{"formula": "4H-SiC", "sg": "P63mc, No. 186", "case": "B_C–Mg_Si center", "xc": "r2SCAN", "remark": "B_C–Mg_Si(+3) can rearrange into a lower defect; B_C–Mg_Si can rearrange into a lower defect", "trap level Et − Ev (−/3+) [eV]": 0.26}